First-principles data

| crystal | method | d(B_ads–Co_surf), shortest [Å] | d(H_ads–Co_surf), shortest [Å] | d(N_ads–Co_surf), shortest [Å] | d(C_ads–Co_surf), shortest [Å] | B–H bond length in the adsorbate [Å] | B–N bond length in the adsorbate [Å] |
|---|---|---|---|---|---|---|---|
| Co(0001)-adsorbed BHN(C(CH3)(NCH3))(CH3) | rev-vdW-DF2 | 1.94 | 1.74 | 1.95 | 1.99 | 1.29 | 1.46 |